crystal	case	method	remark	result
gas-phase reaction TaCl4(StBu) → TaCl4 + StBu	-	a collision-limit estimate on ωB97M(2)//PBE0-D3(BJ)	not checked against measurements	maximum possible log10 k∞ at 200 °C, k∞ in s⁻¹ -9.9; maximum possible log10 k∞ at 300 °C, k∞ in s⁻¹ -4.7; maximum possible log10 k∞ at 400 °C, k∞ in s⁻¹ -1.1
the gas-phase reaction ZrCl3(NMe2) → ZrCl3 + NMe2	-	a collision-limit estimate on ωB97M-V//PBE0-D3(BJ)	not checked against measurements	maximum possible log10 k∞ at 200 °C, k∞ in s⁻¹ -22.0; maximum possible log10 k∞ at 300 °C, k∞ in s⁻¹ -14.9; maximum possible log10 k∞ at 400 °C, k∞ in s⁻¹ -9.9
the gas-phase reaction TiCl3(OSiH3) → TiCl3 + OSiH3	-	a collision-limit estimate on CCSD(T)//PBE0-D3(BJ)	not checked against measurements	maximum possible log10 k∞ at 200 °C, k∞ in s⁻¹ -33.1; maximum possible log10 k∞ at 300 °C, k∞ in s⁻¹ -24.1; maximum possible log10 k∞ at 400 °C, k∞ in s⁻¹ -17.7
the gas-phase reaction Ru(iPr-fmd)3 → Ru(iPr-fmd)2 + iPr-fmd	iPr-fmd: N,N'-diisopropylformamidinato	a collision-limit estimate on r2SCAN-D4//PBE0-D3(BJ)	not checked against measurements	maximum possible log10 k∞ at 200 °C, k∞ in s⁻¹ -8.4; maximum possible log10 k∞ at 300 °C, k∞ in s⁻¹ -3.1; maximum possible log10 k∞ at 400 °C, k∞ in s⁻¹ 0.7
gas-phase reaction TaCl(OH)4 → TaCl(OH)3 + OH	-	a collision-limit estimate on ωB97M-V//PBE0-D3(BJ)	not checked against measurements	maximum possible log10 k∞ at 200 °C, k∞ in s⁻¹ -31.3; maximum possible log10 k∞ at 300 °C, k∞ in s⁻¹ -22.4; maximum possible log10 k∞ at 400 °C, k∞ in s⁻¹ -16.2
gas-phase reaction In(OEt) → In + OEt	-	a collision-limit estimate on ωB97M(2)//PBE0-D3(BJ)	not checked against measurements; spin-orbit coupling is treated only roughly	maximum possible log10 k∞ at 200 °C, k∞ in s⁻¹ -20.8; maximum possible log10 k∞ at 300 °C, k∞ in s⁻¹ -14.2; maximum possible log10 k∞ at 400 °C, k∞ in s⁻¹ -9.6
the gas-phase reaction As(OiPr)3 → As(OiPr)2 + OiPr	-	a collision-limit estimate on ωB97M(2)//PBE0-D3(BJ)	not checked against measurements	maximum possible log10 k∞ at 200 °C, k∞ in s⁻¹ -17.3; maximum possible log10 k∞ at 300 °C, k∞ in s⁻¹ -10.7; maximum possible log10 k∞ at 400 °C, k∞ in s⁻¹ -6.1
gas-phase reaction WF6(NH2Me) → WF6 + MeNH2	-	a collision-limit estimate on ωB97M-V//PBE0-D3(BJ)	not checked against measurements; at the collision or kT/h limit	maximum possible log10 k∞ at 400 °C, k∞ in s⁻¹ 13.1
gas-phase reaction [Ge(NH2)2]2 → 2 Ge(NH2)2	-	a collision-limit estimate on ωB97M-V//PBE0-D3(BJ)	not checked against measurements	maximum possible log10 k∞ at 200 °C, k∞ in s⁻¹ 11.1; maximum possible log10 k∞ at 300 °C, k∞ in s⁻¹ 12.5
gas-phase reaction Zn(allyl)Me → ZnMe + allyl	-	a collision-limit estimate on ωB97M-V//PBE0-D3(BJ)	not checked against measurements	maximum possible log10 k∞ at 200 °C, k∞ in s⁻¹ -9.0; maximum possible log10 k∞ at 300 °C, k∞ in s⁻¹ -4.4; maximum possible log10 k∞ at 400 °C, k∞ in s⁻¹ -1.1
gas-phase reaction Hf(NMe2)3(OtBu) → Hf(NMe2)3 + OtBu	-	a collision-limit estimate on ωB97M(2)//PBE0-D3(BJ)	not checked against measurements	maximum possible log10 k∞ at 200 °C, k∞ in s⁻¹ -38.7; maximum possible log10 k∞ at 300 °C, k∞ in s⁻¹ -28.6; maximum possible log10 k∞ at 400 °C, k∞ in s⁻¹ -21.4
gas-phase reaction SiMe3(vinyl) → SiMe3 + vinyl	-	a collision-limit estimate on r2SCAN-D4//PBE0-D3(BJ)	not checked against measurements	maximum possible log10 k∞ at 200 °C, k∞ in s⁻¹ -23.5; maximum possible log10 k∞ at 300 °C, k∞ in s⁻¹ -16.0; maximum possible log10 k∞ at 400 °C, k∞ in s⁻¹ -10.8
gas-phase reaction ZrCl3(NH2) → ZrCl2(NH2) + Cl	-	a collision-limit estimate on r2SCAN-D4//PBE0-D3(BJ)	not checked against measurements	maximum possible log10 k∞ at 200 °C, k∞ in s⁻¹ -37.3; maximum possible log10 k∞ at 300 °C, k∞ in s⁻¹ -28.0; maximum possible log10 k∞ at 400 °C, k∞ in s⁻¹ -21.4
gas-phase reaction [Mg(NHtBu)2]2 → 2 Mg(NHtBu)2	-	a collision-limit estimate on PBE0-D3(BJ)	not checked against measurements	maximum possible log10 k∞ at 200 °C, k∞ in s⁻¹ -7.7; maximum possible log10 k∞ at 300 °C, k∞ in s⁻¹ -2.6; maximum possible log10 k∞ at 400 °C, k∞ in s⁻¹ 1.0
gas-phase reaction GeMe3(NCO) → GeMe3 + NCO	-	a collision-limit estimate on CCSD(T)//PBE0-D3(BJ)	not checked against measurements	maximum possible log10 k∞ at 200 °C, k∞ in s⁻¹ -31.0; maximum possible log10 k∞ at 300 °C, k∞ in s⁻¹ -22.4; maximum possible log10 k∞ at 400 °C, k∞ in s⁻¹ -16.4
gas-phase reaction Zr(NMe2)3(NEt2) → Zr(NMe2)2(NEt2) + NMe2	-	a collision-limit estimate on r2SCAN-D4//PBE0-D3(BJ)	not checked against measurements	maximum possible log10 k∞ at 200 °C, k∞ in s⁻¹ -18.0; maximum possible log10 k∞ at 300 °C, k∞ in s⁻¹ -11.4; maximum possible log10 k∞ at 400 °C, k∞ in s⁻¹ -6.8
gas-phase reaction Si(NMe2)3(OEt) → Si(NMe2)2(OEt) + NMe2	-	a collision-limit estimate on ωB97M(2)//PBE0-D3(BJ)	not checked against measurements	maximum possible log10 k∞ at 200 °C, k∞ in s⁻¹ -26.2; maximum possible log10 k∞ at 300 °C, k∞ in s⁻¹ -18.0; maximum possible log10 k∞ at 400 °C, k∞ in s⁻¹ -12.3
gas-phase reaction SiMe3(SiMe3) → SiMe3 + SiMe3	-	a collision-limit estimate on r2SCAN-D4//PBE0-D3(BJ)	not checked against measurements	maximum possible log10 k∞ at 200 °C, k∞ in s⁻¹ -14.1; maximum possible log10 k∞ at 300 °C, k∞ in s⁻¹ -8.2; maximum possible log10 k∞ at 400 °C, k∞ in s⁻¹ -4.1
gas-phase reaction YCp2(OMe) → YCp2 + OMe	-	a collision-limit estimate on ωB97M-V//PBE0-D3(BJ)	not checked against measurements	maximum possible log10 k∞ at 200 °C, k∞ in s⁻¹ -35.0; maximum possible log10 k∞ at 300 °C, k∞ in s⁻¹ -25.7; maximum possible log10 k∞ at 400 °C, k∞ in s⁻¹ -19.1
gas-phase reaction TiF4 → TiF3 + F	-	a collision-limit estimate on ωB97M-V//PBE0-D3(BJ)	not checked against measurements	maximum possible log10 k∞ at 200 °C, k∞ in s⁻¹ -41.8; maximum possible log10 k∞ at 300 °C, k∞ in s⁻¹ -31.4; maximum possible log10 k∞ at 400 °C, k∞ in s⁻¹ -24.1
the gas-phase reaction GeCpCl3 → GeCpCl2 + Cl	-	a collision-limit estimate on CCSD(T)//PBE0-D3(BJ)	not checked against measurements	maximum possible log10 k∞ at 200 °C, k∞ in s⁻¹ -24.9; maximum possible log10 k∞ at 300 °C, k∞ in s⁻¹ -17.5; maximum possible log10 k∞ at 400 °C, k∞ in s⁻¹ -12.3
gas-phase reaction GeMe3(Me-amd) → GeMe2(Me-amd) + Me	Me-amd: N,N'-dimethylacetamidinato	a collision-limit estimate on ωB97M(2)//PBE0-D3(BJ)	not checked against measurements	maximum possible log10 k∞ at 200 °C, k∞ in s⁻¹ -18.6; maximum possible log10 k∞ at 300 °C, k∞ in s⁻¹ -12.0; maximum possible log10 k∞ at 400 °C, k∞ in s⁻¹ -7.5
gas-phase reaction Cr(CO)5(thf) → Cr(CO)4(thf) + CO	thf: tetrahydrofuran	a collision-limit estimate on ωB97M(2)//PBE0-D3(BJ)	not checked against measurements	maximum possible log10 k∞ at 200 °C, k∞ in s⁻¹ 2.9; maximum possible log10 k∞ at 300 °C, k∞ in s⁻¹ 5.6; maximum possible log10 k∞ at 400 °C, k∞ in s⁻¹ 7.4
gas-phase reaction SbMe2 → SbMe + Me	-	a collision-limit estimate on r2SCAN-D4//PBE0-D3(BJ)	not checked against measurements	maximum possible log10 k∞ at 200 °C, k∞ in s⁻¹ -5.6; maximum possible log10 k∞ at 300 °C, k∞ in s⁻¹ -1.7; maximum possible log10 k∞ at 400 °C, k∞ in s⁻¹ 1.1